Simulation summary

one P atom on free-standing monolayer h-BN with a six-atom hole (one ring), where it lands / HSE06-D3(BJ) on r²SCAN+rVV10 geometries / net spin magnetisation: 1 μ_B / calculated gap between the highest occupied and lowest unoccupied states at Γ for a sheet supercell of 66 atoms: 2.37 eV
a free-standing (111) film of 6 cation layers cut from polar orthorhombic (Pca21) Hf0.5Zr0.5O2, polar axis c, Hf and Zr in alternate planes, 1×2 cell, with 2 × (OH⁻ added on the positive face and H⁺ added on the negative face), doped with 2 La for Hf and 1 O vacancy per 91 Å² cell, dopants in the outermost cation layer at the polarization's negative face / one-shot HSE06 on r²SCAN+rVV10 orbitals and geometries (remark: not checked against measurements; includes a lasting rearrangement of the host) / solution energy (hexagonal La2O3 consumed, monoclinic HfO2 formed): -1.121 eV per La
RuTi (space group Pm-3m), Ga migration by the vacancy mechanism, on Ru's site, paired with a vacancy of Ru / r2SCAN / QB(Ga, TS) from Bader charge analysis: -0.86 e / local magnetic moment on Ga in the transition state: 0 μ_B / V_rel (saddle point): 3.4 Å3 / shortest Ga-Ti interatomic distance at the saddle point: 2.68 angstrom / shortest Ga-Ru interatomic distance at the saddle point: 2.98 angstrom
a-In–Ga–Zn–O with cation ratio In:Ga:Zn = 1:1:2, O atom (bonded to 1 Ga and 2 Zn; 3.76 Å from the defect) at an O vacancy holding one H (charge -1; as H on metal; the missing O was bonded to 1 In, 1 Ga and 1 Zn; nearest metals Ga at 1.7 Å, In at 2.2 Å, Zn at 2.4 Å, Zn at 3.1 Å and Zn at 3.2 Å) / LAK on r²SCAN geometries (remark: such values missed their lab check; a learned potential made the glass; it may ionize in a larger cell; metals trap two of the electrons, and in HSE06 such forms are almost never as stable as charge +1) / ¹⁷O quadrupolar coupling constant C_Q: 3.82 MHz
monoclinic ZrO2 (space group P21/c), F on O's site next to F on O's site, charge +1, spin 1/2, on the O site with 3 Zr at a mean 2.09 Å and the O site with 3 Zr at a mean 2.09 Å, about C1 symmetry, nucleus: F with 3 Zr at 2.15 to 2.29 Å, part of the defect, 2.21 Å from the atom with the most spin / r²SCAN on HSE06 geometries / Voronoi spin population of the atom: 0.041 electrons
4L GaSe (AbbA BccB CaaC AccA stacking), sites lettered from the bottom, anions in capitals / r²SCAN+rVV10 (remark: not checked against measurements) / calculated band gap Eg: 1.71 eV
H2O* on CH2CHCH2-precovered Rh(111), 3.0 CH2CHCH2 nm⁻², 1.01 nm² cell / r²SCAN+rVV10//rev-vdW-DF2 (remark: the same calculation in rev-vdW-DF2 missed its lab check on clean surfaces; the slab's lower magnetic state isn't used; it binds differently on the clean surface) / ΔΔE_ads vs. clean surface (positive = weaker binding): 0.23 eV
O vacancy occupied by two H in amorphous In-Ga oxide with In:Ga = 1:1, mean over sites / HISS + transition-state theory with r²SCAN prefactors (remark: a learned potential made the glass; not checked against measurements) / common logarithm of the lowest-barrier rate per second for one of two metal-bound H moving to form a hydroxyl, the other H staying on metal, q = 0, 100 °C: -5.1 / common logarithm of the lowest-barrier rate per second for one of two metal-bound H moving to form a hydroxyl, the other H staying on metal, q = 0, 250 °C: 0.1
monoclinic hafnia (space group P21/c), silicon at the hafnium position adjacent to silicon at the hafnium position, charge +1, spin 1/2, about C1 symmetry, nucleus: Si with 4 O at 1.65 to 1.71 Å, part of the defect, 3.2 Å from the atom with the most spin / HSE06 (remark: the isotropic part lacks core polarization) / smallest-magnitude principal value of the ²⁹Si hyperfine tensor: -0.36 MHz / ²⁹Si A-tensor principal component of second-largest magnitude: 0.46 MHz / ²⁹Si principal hyperfine coupling constant of largest magnitude: 0.51 MHz
a-In–Ga–Zn–O with cation ratio In:Ga:Zn = 4:1:1, O atom (bonded to 3 In and 1 Ga; to 2 In and 1 Ga without the defect; 3.50 Å from the defect) at an O vacancy (charge 0; the missing O was bonded to 4 In; nearest metals In at 1.8 Å, In at 2.1 Å, In at 2.2 Å, In at 2.8 Å and In at 3.5 Å) / HSE06 on r²SCAN geometries (remark: such values missed their lab check; a learned potential made the glass; includes a lasting rearrangement of the glass) / ¹⁷O quadrupolar coupling constant C_Q: -1.04 MHz
substitutional Ge_(1−x)Be_x (Fd-3m, x = 3.12%, [Be] = 1.4×10²¹ cm⁻³), periodic array of neutral dopants, at the undoped r2SCAN lattice, no spin-orbit coupling, conduction band edge taken at L / HSE06 on r²SCAN geometries (remark: not checked against measurements) / Fermi level depth below the valence band maximum (undoped host, rigid-band approximation, same hole concentration): 0.726 eV / Fermi-level density of states N(EF) for the same number of holes in rigid host bands: 6.8e+21 per eV per cm³
amorphous In-Ga oxide (In:Ga = 2:1), O atom (bonded to 2 In and 1 Ga; 3.78 Å from the defect) at an O vacancy (charge 0; the missing O was bonded to 2 In and 1 Ga; nearest metals In at 1.7 Å, Ga at 1.9 Å, In at 2.4 Å, In at 3.4 Å and In at 3.4 Å) / HSE06 on r²SCAN geometries (remark: such values missed their lab check; a learned potential made the glass; it may ionize in a larger cell) / ¹⁷O quadrupolar coupling constant C_Q: 3.81 MHz
O dangling bond (backed by two Al) near the interface of amorphous Al2O3 on monolayer MoS2, 1.7 Å into the amorphous Al2O3 from interface 1, total charge 0, reaction: O-H + H′2 → O-H′ + HH′ / HSE06+D3(BJ) (remark: one path at one site in one model; an end point may not be fully relaxed; the path dips below its start; not checked against measurements) / ΔE‡ (forward): 1.00 eV / EFS − EIS: -0.14 eV
RhSi (space group P213), B20 structure, in tension along [111], other stresses relaxed / r2SCAN / volume strain εV in tension at ε = 1%: 0.4 % / volume strain εV in tension at ε = 2.5%: 0.9 % / volume strain εV in tension at ε = 5%: 1.9 % / volume strain εV in tension at ε = 7.5%: 2.8 % / volume strain εV in tension at ε = 10%: 3.8 % / volume strain εV in tension at ε = 12.5%: 4.9 %
glassy GeSe, reaction Ge-Ge + HCl → Ge-Cl + H-Ge of one molecule with one Ge-Ge bond, at one 2.5 Å bond picked as typical, with the attacked Ge bonded to 3 Se and 1 Ge, and the leaving Ge to 4 Ge at angles of 82°, 107° and 112° to the bond / r²SCAN+rVV10 (remark: a learned potential made the glass; other bonds change too) / zero-point energy correction to the transition-state energy relative to the free gas and the empty glass: -0.04 eV
the aqueous cleavage of the Ta-O bond of TaO(OH)2-OTaO(OH)2 (a cluster model of Ta2O5) by HF2⁻, 1 further explicit water, etchant at 1 mol/L, a path on which the metal first binds the new group / PBE0-D3(BJ)/SMD//B3LYP-D4 (remark: this method missed its lab check; includes the metal's uptake of water; the metal may hold too few waters; with so few waters the separated reactants lie too high, so the etchant seems too reactive; forms with a further bridge, which can be much lower, were left out) / ΔG of the reactant complex vs. separated reactants (25 °C): -13.0 kJ/mol / free energy of the Ta–F bond-forming transition state TS1 relative to the isolated reactants at 25 °C: -6.8 kJ/mol / ΔG(INT1) at 25 °C relative to separated reactants (scissile bond intact, incoming non-water ligand coordinated to the metal): -66.9 kJ/mol / free energy of the second transition state (Ta–F bond formation and hydrogen transfer) with respect to the isolated reactants at 25 °C: -40.0 kJ/mol / ΔG of the second intermediate vs. separated reactants (bond intact, new ligand other than H2O on the metal, 25 °C): -104.0 kJ/mol / Gibbs free energy change from the isolated reactants to transition state 3 (tantalum–oxygen bond scission) at 25 °C: -50.9 kJ/mol
transition state of the gas-phase ligand exchange Pt(MeCp)(CH3)3 + Al(C2H5)3 → Pt(C2H5)(MeCp)(CH3)2 + Al(C2H5)2(CH3), singlet path, step 1 of 2 / ωB97X-D3(BJ) / distance between the Pt and C atoms whose bond is broken in the reaction: 2.10 angstrom / MBO(Pt–C) for the bond broken during the reaction: 0.77 / distance between the Al and C atoms whose bond is broken in the reaction: 1.98 angstrom / MBO(Al–C) for the bond broken during the reaction: 0.88 / Pt-C bond distance (bond that forms during the reaction): 2.90 angstrom / Mayer bond order of the Pt–C bond formed in the reaction: 0.19
(110) facet of ZnF2, reaction Zn* + F* + Hacnac(g) → Zn(acnac)* + HF(g) (acnac = 4-iminopent-2-en-2-olate) at a top Zn atom (originally bonded to 5 F), 1.65 nm² cell / RPBE//r²SCAN+rVV10 (remark: not checked against measurements) / ΔE_rxn for the ligand-uptake step: 0.40 eV
CNH2 on Al-terminated NiAl(100) / rev-vdW-DF2 / smallest bond length between C of the adsorbate and Al of the surface: 2.01 angstrom / smallest bond length between C of the adsorbate and Ni of the surface: 2.23 angstrom / smallest bond length between N of the adsorbate and Al of the surface: 2.00 angstrom / r(C–N) within the adsorbate: 1.52 angstrom / r(N–H) within the adsorbate: 1.03 angstrom
α-cristobalite SiO2(101) slab with 4.9 single Si–OH groups per square nanometer of surface, reaction O-SiH2I* + N2O → O-SiHI(OH)* + N2 (oxidant's insertion; following O-H* + SiH2I2 → O-SiH2I* + HI; the grafted Si is bonded to one O of the surface), 1.63 nm² cell / HSE06-D3(BJ)//r²SCAN+rVV10 with a CCSD(T) cluster correction (remark: not checked against measurements) / reactant Ead (negative for exothermic adsorption): -0.30 eV / E_rxn (non-interacting reactants to non-interacting products): -4.72 eV / net energy change for adsorption plus surface reaction, starting from separated reactants and excluding product desorption: -4.85 eV / gaseous product desorption energy: 0.13 eV
first intermediate in the aqueous cleavage of the Ge-O bond of Ge(OH)3-OSiH3 (a cluster model of SiGe's oxide) by HF, 4 further explicit waters, etchant at 1 mol/L, associative path; at this point: adduct / B3LYP-D4/C-PCM / Ge–O distance to the leaving group: 1.869 angstrom / new-bond length d(Ge–F): 1.899 angstrom / angle between the newly formed bond and the leaving-group bond: 178 °
gaseous Sb(NEtMe)2(OH), name: bis(ethylmethylamido)(hydroxo)antimony / binary-encounter-Bethe (BEB) theory on G0W0 levels//ωB97X-D3(BJ) (remark: not checked against measurements) / ⟨σ_ion v⟩ for Maxwellian electrons at kT_e = 2 eV: 9.7e-16 m³/s / ⟨σ_ion v⟩ for Maxwellian electrons at kT_e = 3 eV: 6.8e-15 m³/s / ⟨σ_ion v⟩ for Maxwellian electrons at kT_e = 5 eV: 4.1e-14 m³/s / ⟨σ_ion v⟩ for Maxwellian electrons at kT_e = 10 eV: 2.1e-13 m³/s
a-In–Ga–Zn–O with cation ratio In:Ga:Zn = 2:1:3, O atom (bonded to 1 In and 3 Zn at 1.90 to 2.06 Å), defect-free, quenched sample 3 / LAK on r²SCAN geometries (remark: such values missed their lab check; a learned potential made the glass) / ¹⁷O quadrupolar coupling constant C_Q: 1.60 MHz
amorphous InZnO_x (In/Zn = 1/2), H atom (neighbours In at 1.92 Å (which has 5 O), In at 2.04 Å (5 O); nearest O at 2.55 and 2.70 Å) at interstitial H (charge -1; as H on metal; nearest metals In at 1.9 Å, In at 2.0 Å, Zn at 2.8 Å, In at 2.9 Å and Zn at 3.1 Å) / HSE06 on r²SCAN geometries (remark: such values missed their lab check, which had only other elements; a learned potential made the glass; usually not the lowest form at this charge; the sign means little, as η is near 1) / ²H quadrupole coupling constant C_Q: -0.030 MHz / EFG asymmetry parameter η: 0.92